First-principles data

Formula & Symmetry & Case & Theory & Remark & Result & lab value \\
\hline
AgPtAu & C2/c & - & PET-OMat-S (machine-learned potential) & - & mean atomic volume 17.0 A^3/atom & - \\
BiPtTe & P2₁3 & (001) face, 10.1 Å thick film & MACE-MPA-0 (machine-learned potential) & - & surface formation energy 0.36 J m-2 & - \\
NiFeB₂ & Amm2 & (010) face, 7.1 Å thick film & PBEsol & - & work function 4.80 eV & - \\
CsCl-type ruthenium monosilicide & Pm-3m & (110) face, 12.3 Å thick film & r2SCAN & - & work function 4.98 eV & - \\
NiRuSi₂ & P2₁ & - & PBEsol & - & minimum interatomic distance 2.356 Å & - \\
PtCo & - & film with its surfaces parallel to the (001) planes, ~9 Å thick ({10-10} of the parent hexagonal lattice), outermost Pt replaced by Si & PBE & - & theoretical E_gap 0.00 eV & - \\
layered LiMoO2 & R-3m & (11-20) surface, 6.9 Å film & PBEsol & - & work function 3.47 eV & - \\
Zn₅MgS₃Se₃ & P3m1 & - & PBEsol & - & lattice parameter a 3.921 Å; c 19.26 Å & - \\
3R-molybdenum disulphide & R3m & two-dimensional (2D) nanosheet, number of layers: 4 & MACE-MPA-0+D3(BJ) (machine-learned potential) & - & energy of cleavage 0.63 J m-2 & - \\
α-V2O5 & Pmmn & sheet, 2 layers & HSEsol & - & CBM depth below vacuum 6.51 eV & V2O5 (Pmmn): electron affinity = 6.46 eV \\
CoAgSrAs₂ & P4/nmm & - & revPBE & - & N(E) within ~0.2 eV of EF 0.494 states/eV per atom & - \\
AgLaF₄ & R-3m & - & SevenNet-l3i5 (machine-learned potential) & - & arithmetic mean of the Voigt and Reuss shear moduli 15.35 GPa; Young's modulus E in the Hill approximation 42.21 GPa; elastic stiffness coefficient c11 108.0 GPa; elastic stiffness coefficient c12 51.48 GPa; elastic stiffness coefficient c13 36.18 GPa; elastic stiffness coefficient c33 66.01 GPa & - \\
Pb₃S₂Se & Immm & - & PBEsol & - & lattice parameter a 4.218 Å; unit-cell edge length b 5.978 Å; c 12.66 Å & - \\
Zn₃LiAg₄ & Im-3m & - & r2SCAN & - & ΔHf -0.10 eV/atom & - \\
tin monoxide (SnO) & Pmn2₁ & two-dimensional (2D) nanosheet, layer count 1 & LDA & - & valence band maximum below the vacuum level 5.67 eV & SnO (P4/nmm): ionisation energy = 4.65 eV (film, p-type, measured in air, photoelectron spectroscopy in air) \\
AgCd2CCl & Pm & Hg substituting for Ag, 1 in 6 & r2SCAN & - & lattice parameter a 4.422 Å; unit-cell edge length b 4.657 Å; c 4.549 Å; lattice volume change on a per-atom basis 1.088 % & - \\
In₂PAs & R-3m & (11-20) face, 3.9 Å thick film & r2SCAN & - & N(E) within ~0.2 eV of EF 0.206 states/eV per atom & - \\
O3-NaCoO2 & R-3m & - & PBEsol & - & mean atomic volume 9.3 A^3/atom & - \\
FeCr₃ & Fm-3m & - & MEAM (force field) & not the ground state & alloy formation energy referenced to the Im-3m phases of chromium and iron 80.94 meV atom⁻¹ & - \\
CoMnLi₂As₂ & P-4m2 & Ga incorporated on the Li sublattice, site fraction 1/8 & PBE & doubtful & N(E) within ~0.4 eV of EF 0.595 states/eV per atom; spin polarization near the Fermi level -4.87 %; total magnetic moment per cell 6.275 μ_B; maximum site-projected spin moment 2.345 μ_B & - \\
Si₃C & P3m1 & - & PBE & - & lattice parameter a 3.412 Å; c 5.901 Å & - \\
WCoB & Pnma & - & PBE & doubtful: it includes the strain energy of another functional's geometry & ΔHf -0.44 eV/atom & - \\
rock-salt PbSe & Fm-3m & neutral F interstitial, 32-atom cell, Pb-rich & r2SCAN & - & defect formation enthalpy ΔHf -2.02 eV & - \\
hcp Ag & P63/mmc & (0001) surface, 11.8 Å film & PBEsol & - & work function 4.63 eV & Ag (Fm-3m): work function = 4.5 eV (approximate value) \\
Cu2GaInO4 & P-3m1 & (11-20) surface, 7.8 Å film & PBEsol & - & surface formation energy 0.85 J m-2 & - \\
Ge5SiN8 & I-4 & neutral O interstitial, 28-atom cell, from the pure elements & PBEsol & - & defect formation enthalpy ΔHf 0.99 eV & - \\
iron(III) tantalate (FeTaO₄) & P2₁/c & (001) face, 7.6 Å thick film & r2SCAN & not the ground state & valence band maximum below the vacuum level 6.15 eV & - \\
epsilon-Cu3Sn & Pmmn & (100) surface, 8.5 Å film & r2SCAN & doubtful: it includes the strain energy of another functional's geometry & surface formation energy 0.96 J m-2 & - \\
Mo₂S₃Se & Cm & - & LDA & - & harmonic average of the effective mass of holes over crystal directions 0.788 m0 & - \\
Cu₂SrO₃ & Pmmn & (100) face, 5.9 Å thick film & SevenNet-l3i5 (machine-learned potential) & - & surface formation energy 0.78 J m-2 & - \\
NbTiHfN₃ & C2 & As incorporated on the N sublattice (site 2 of 3), site fraction 1/15 & r2SCAN & - & N(E) within ~0.4 eV of EF 0.361 states/eV per atom & - \\
IrLaGe & I4₁md & Pb incorporated on the Ir sublattice, site fraction 1/10 & MACE-MPA-0 (machine-learned potential) & - & ΔE_sub 0.94 eV & - \\